First-principles data

| compound | space group | method | result |
|---|---|---|---|
| PdSrSi3 | P4/nmm | r²SCAN | density 4.97 g/cc; atomisation energy per atom 4.43 eV atom⁻¹; DOS at the Fermi level 0.436 per eV per atom |
| sulvanite-type copper tantalum selenide | - | r²SCAN+rVV10 | density 6.45 g/cc; ΔE vs. competing phases -68 meV per atom; atomisation energy per atom 4.51 eV atom⁻¹ |
| Sr6Na20P3 | P-3 | r²SCAN | density 1.56 g/cc; ΔE vs. competing phases 14 meV per atom; atomisation energy per atom 1.78 eV atom⁻¹; DOS at the Fermi level 0.41 per eV per atom |
| La2PI | R-3m | r²SCAN | density 5.72 g/cc; atomisation energy per atom 4.81 eV atom⁻¹; DOS at the Fermi level 0.39 per eV per atom |
| Ni7P4 | P-43m | GGA-PBEsol | density 6.52 g/cc; DOS at the Fermi level 0.79 per eV per atom |
| La2CBr2 | R-3m | rev-vdW-DF2 | density 5.34 g/cc; ΔE vs. competing phases 155 meV per atom |
| Na3HTe | P63/mmc | r²SCAN | density 3.10 g/cc; ΔE vs. competing phases 24 meV per atom; atomisation energy per atom 2.34 eV atom⁻¹ |
| half-Heusler IrTiSb | - | r²SCAN | density 10.39 g/cc; ΔE vs. competing phases -228 meV per atom; atomisation energy per atom 5.70 eV atom⁻¹ |